DFT results

Q: What does DFT-PBE give for neutral Sn on the Ge site (SnGe) (site 6 of 7) in ordered Sn<sub>0.125</sub>Ge<sub>0.875</sub> (R3m) (supercell of 32 atoms)?
A: The density of states within about 0.4 eV of the Fermi level is 0.070 states/eV per atom.

Q: What does DFT (r2SCAN) give for the (11-20) facet of MgZn<sub>3</sub>S<sub>2</sub>Se<sub>2</sub> (P3m1) (film thickness 6.0 Å)?
A: The electron affinity is 3.33 eV.

Q: What does PBE+D3(BJ) give for TlGaTeS (R3m)?
A: The lattice constant a is 3.967 Å, the lattice constant c is 24.59 Å, the density is 6.448 g/cm³, the mean distance to the nearest neighbour is 2.604 Å and the mean spacing of the layers is 8.198 Å.

Q: What does DFT (LDA) give for a neutral vacancy on the N sublattice (VN) (site 5 of 6) in ordered In<sub>0.5</sub>Ga<sub>0.5</sub>N (P3m1) (supercell size: 36 atoms, reference: pure elements)?
A: The formation energy is 2.01 eV.